DFT results

* Sc3PtAu2 (P4/mmm): HSE (remark: without LO-TO splitting) ω_max(Γ) 285 1/cm
* La3Ru2Ge3 (C2/m): GGA-PBEsol (remark: without LO-TO splitting) ω_max(Γ) 286 1/cm
* In4AlPAs4 (Cm): SevenNet-l3i5+D3(BJ) (machine-learned potential) (remark: without LO-TO splitting) ω_max(Γ) 375 1/cm
* Co2Ag3Al2 (C2/m): EAM (force field) (remark: doubtful: it relaxed to a cell whose proportions differ from the given one's by over 8%; without LO-TO splitting) ω_max(Γ) 300 1/cm
* S2As2O9 (P21/c): r2SCAN+D3(BJ) (remark: without LO-TO splitting) ω_max(Γ) 1316 1/cm
* ZrPdNiAl (P-6m2): PET-OMat-S (machine-learned potential) (remark: without LO-TO splitting) ω_max(Γ) 325 1/cm
* ZrTi2V6 (C2/m): PET-OMat-S (machine-learned potential) (remark: without LO-TO splitting) ω_max(Γ) 231 1/cm
* HfTaSeTe3 (Pm): rVV10 (remark: without LO-TO splitting) ω_max(Γ) 200 1/cm
* GaBi3Se2Te4 (Imm2): PET-MAD-S 1.6 (machine-learned potential) (remark: without LO-TO splitting) ω_max(Γ) 150 1/cm
* Cr7Ru (I4/mmm): MACE-MPA-0 (machine-learned potential) (remark: without LO-TO splitting) ω_max(Γ) 287 1/cm
* Sc4CoGa3 (Pmm2): PET-OMat-S (machine-learned potential) (remark: without LO-TO splitting) ω_max(Γ) 266 1/cm
* MgSc3Cu2 (P4/mmm): PET-OMat-S (machine-learned potential) (remark: without LO-TO splitting) ω_max(Γ) 246 1/cm